DFT results

SnGe₂SiO₈ (Pm, #6) / r2SCAN / electron band mass: 0.28 m_0